DFT results

Mn3 P1(001) surface (space group Cmcm, No. 63), 6.9 Å film | HSE06 (remark: not the ground state) | electron work function 3.69 eV
Sc5 Si1 Te4(100) surface (space group I4/m, No. 87), 9.1 Å film | PBEsol | electron work function 3.40 eV
Au3 Mg1 Zr2, (101)-oriented slab, about 12 Å thick ({301} on the underlying tetragonal axes), with Ag for the outermost Au | PBEsol | electron work function 3.89 eV
As1 Ti1(001) surface (space group P2$_{1}$3, No. 198), 12.5 Å film | r²SCAN+SOC | electron work function 4.34 eV
Bi1 Se6 Sn5(010) surface (space group C2/m, No. 12), 12.4 Å film | LDA | electron work function 4.00 eV
Ag1 In5 Sb1(100) surface (space group I4mm, No. 107), 6.6 Å film | LDA (remark: doubtful: the cells may differ in a second way, such as a distortion that only some of them made, so their differences needn't come from the stated change) | electron work function 4.00 eV
ordered PdTeSe$_{0.5}$S$_{0.5}$ (space group P3m1, No. 156), nanosheet, 3 layers | HSE06+D3(BJ) (remark: doubtful) | electron work function 6.23 eV
ordered RuGe$_{0.5}$Sn$_{0.5}$(110) surface (space group P4/mmm, No. 123), 4.4 Å film | PBEsol | electron work function 4.75 eV